Computed values

| crystal | symmetry | system | functional | result |
|---|---|---|---|---|
| BeMnTe₂ | I-42d | - | SevenNet-0 (machine-learned potential) | formation energy -0.24 eV/atom |
| MnTe | F-43m | +1.5% biaxial strain in the (111) plane | DFT-HSE06 | net magnetic moment 2.50 μB/atom |
| Cu₂Te₃ | R-3m | - | DFT (LDA) | density of states within about 0.2 eV of the Fermi level 0.562 states/eV per atom |
| V₇Rh | I4/mmm | -1% biaxial strain in the (001) plane | DFT-PBEsol | volume 12.7 Å³/atom |